BEEF-vdW run on tetragonal Zr-Ag compound Zr₄Ag in I4/m, (101) surface, 10.7 Å slab finished: near-Fermi-level density of states (DOS, window half-width ≈ 0.2 eV) = 1.257 states/eV per atom